r²SCAN with spin–orbit coupling gives conduction-band electrons in SrMgO2 [Pnma] a largest ratio of power factor to scattering time at 900 K with a thermopower of at least 100 μV/K in magnitude of 13 ×10¹⁰ W/(m K² s).

HSE06 with spin–orbit coupling predicts that conduction-band electrons in 51R-SiC [R3m] has a largest ratio of power factor to scattering time at 300 K with a thermopower of at least 100 μV/K in magnitude of 4.7 ×10¹⁰ W/(m K² s) and a largest ratio of power factor to scattering time at 600 K with a thermopower of at least 100 μV/K in magnitude of 9.7 ×10¹⁰ W/(m K² s).

HSE06 with spin–orbit coupling predicts that mobile holes (h⁺) in alpha-AuSe [C2/m] has a (PF/τ)_max (300 K) of 1.9 ×10¹⁰ W/(m K² s).

HSE06 with spin–orbit coupling gives mobile holes (h⁺) in K3Cu3As2 [R-3m] a (PF/τ)_max (300 K) of 27 ×10¹⁰ W/(m K² s), a (PF/τ)_max (600 K) of 46 ×10¹⁰ W/(m K² s) and a (PF/τ)_max (900 K) of 54 ×10¹⁰ W/(m K² s).

HSE06 with spin–orbit coupling predicts that electrons in ScOCl [Pmmn] has a (PF/τ)_max (300 K) of 24 ×10¹⁰ W/(m K² s), a (PF/τ)_max (600 K) of 47 ×10¹⁰ W/(m K² s) and a (PF/τ)_max (900 K) of 56 ×10¹⁰ W/(m K² s).

r²SCAN with spin–orbit coupling predicts that conduction-band electrons in Sr2BN2F [Pnma] has a (PF/τ)_max (300 K) of 5.6 ×10¹⁰ W/(m K² s), a (PF/τ)_max (600 K) of 17 ×10¹⁰ W/(m K² s) and a (PF/τ)_max (900 K) of 30 ×10¹⁰ W/(m K² s).

HSE06 with spin–orbit coupling predicts that mobile holes (h⁺) in Ba3Mg2Sb4 [C2/m] has a (PF/τ)_max (900 K) of 8.4 ×10¹⁰ W/(m K² s).

HSE06 with spin–orbit coupling predicts that holes in LuAlO3 [Pnma] has a (PF/τ)_max (300 K) of 9.5 ×10¹⁰ W/(m K² s), a (PF/τ)_max (600 K) of 22 ×10¹⁰ W/(m K² s) and a (PF/τ)_max (900 K) of 27 ×10¹⁰ W/(m K² s).

HSE06 with spin–orbit coupling gives holes in BiScS3 [R3c] a (PF/τ)_max (300 K) of 14 ×10¹⁰ W/(m K² s), a (PF/τ)_max (600 K) of 29 ×10¹⁰ W/(m K² s) and a (PF/τ)_max (900 K) of 45 ×10¹⁰ W/(m K² s).

r²SCAN with spin–orbit coupling gives conduction-band electrons in Y3WB7 [Cmcm] (remark: The undoped crystal's own electrons and holes change the coefficient by 10 μV/K or more up to 10²¹ per cm³ at 300 K, up to 10²¹ at 600 K and up to 10²¹ at 900 K, and the second set's often at heavier doping and lower temperature too. Those values hang on the overlap, and on giving electrons and holes the same relaxation time. r2SCAN can close a real gap. HSE06 gives these bands no gap) a (PF/τ)_max (300 K) of 5.6 ×10¹⁰ W/(m K² s).

HSE06 with spin–orbit coupling predicts that holes in orthorhombic Y2TiO5 [Pnma] has a (PF/τ)_max (900 K) of 26 ×10¹⁰ W/(m K² s).

HSE06 with spin–orbit coupling predicts that conduction-band electrons in BaLa2In2S7 [Pbam] has a (PF/τ)_max (300 K) of 2.7 ×10¹⁰ W/(m K² s).

r²SCAN with spin–orbit coupling predicts that conduction-band electrons in Y2Ti4O11 [C2/c] (remark: The electrons are so heavy that they may hop rather than move in bands, which the calculation assumes) has a (PF/τ)_max (300 K) of 7.1 ×10¹⁰ W/(m K² s), a (PF/τ)_max (600 K) of 7.5 ×10¹⁰ W/(m K² s) and a (PF/τ)_max (900 K) of 7.6 ×10¹⁰ W/(m K² s).

HSE06 with spin–orbit coupling predicts that electrons in CaSn4Te5 [Immm] has a largest ratio of power factor to scattering time at 600 K with a thermopower of at least 100 μV/K in magnitude of 39 ×10¹⁰ W/(m K² s).

HSE06 gives mobile holes (h⁺) in Sc2W3O12 [Pbcn] (remark: The holes are so heavy that they may hop rather than move in bands, which the calculation assumes) a (PF/τ)_max (600 K) of 8.7 ×10¹⁰ W/(m K² s) and a (PF/τ)_max (900 K) of 9.4 ×10¹⁰ W/(m K² s).

r²SCAN with spin–orbit coupling gives conduction-band electrons in YbGa5 [I4/mmm] (remark: The undoped crystal's own electrons and holes change the coefficient by 10 μV/K or more up to 10²¹ per cm³ at 300 K, up to 10²¹ at 600 K and up to 10²¹ at 900 K, and the second set's often at heavier doping and lower temperature too. Those values hang on the overlap, and on giving electrons and holes the same relaxation time. r2SCAN can close a real gap) a (PF/τ)_max (600 K) of 34 ×10¹⁰ W/(m K² s) and a (PF/τ)_max (900 K) of 32 ×10¹⁰ W/(m K² s).

HSE06 with spin–orbit coupling gives holes in Cd4Al6O12S [I-43m] (remark: The holes are so heavy that they may hop rather than move in bands, which the calculation assumes) a (PF/τ)_max (300 K) of 7.7 ×10¹⁰ W/(m K² s), a (PF/τ)_max (600 K) of 7.7 ×10¹⁰ W/(m K² s) and a (PF/τ)_max (900 K) of 8.7 ×10¹⁰ W/(m K² s).

HSE06 with spin–orbit coupling predicts that mobile holes (h⁺) in Li4(OH)3Br [P21/m] (remark: The holes are so heavy that they may hop rather than move in bands, which the calculation assumes) has a (PF/τ)_max (300 K) of 6.0 ×10¹⁰ W/(m K² s), a (PF/τ)_max (600 K) of 7.7 ×10¹⁰ W/(m K² s) and a (PF/τ)_max (900 K) of 7.8 ×10¹⁰ W/(m K² s).

HSE06 with spin–orbit coupling predicts that mobile holes (h⁺) in KNiIO6 [P312] (remark: The holes are so heavy that they may hop rather than move in bands, which the calculation assumes) has a (PF/τ)_max (300 K) of 9.0 ×10¹⁰ W/(m K² s), a (PF/τ)_max (600 K) of 13 ×10¹⁰ W/(m K² s) and a (PF/τ)_max (900 K) of 14 ×10¹⁰ W/(m K² s).

HSE06 with spin–orbit coupling gives conduction-band electrons in KCrO3Cl [P21/c] (remark: The electrons are so heavy that they may hop rather than move in bands, which the calculation assumes) a (PF/τ)_max (600 K) of 5.5 ×10¹⁰ W/(m K² s) and a (PF/τ)_max (900 K) of 5.0 ×10¹⁰ W/(m K² s).

HSE06 with spin–orbit coupling gives conduction-band electrons in NbO2I [Pnma] a largest ratio of power factor to scattering time at 300 K with a thermopower of at least 100 μV/K in magnitude of 5.6 ×10¹⁰ W/(m K² s).

HSE06 with spin–orbit coupling gives electrons in InP5 [Pmc21] a largest ratio of power factor to scattering time at 600 K with a thermopower of at least 100 μV/K in magnitude of 26 ×10¹⁰ W/(m K² s).

r²SCAN with spin–orbit coupling gives mobile holes (h⁺) in Ba3Ca2Si2N6 [C2/c] a (PF/τ)_max (300 K) of 6.9 ×10¹⁰ W/(m K² s), a (PF/τ)_max (600 K) of 13 ×10¹⁰ W/(m K² s) and a (PF/τ)_max (900 K) of 15 ×10¹⁰ W/(m K² s).

HSE06 with spin–orbit coupling gives conduction-band electrons in Sc2O2(SeO3) [P21/c] a (PF/τ)_max (900 K) of 14 ×10¹⁰ W/(m K² s).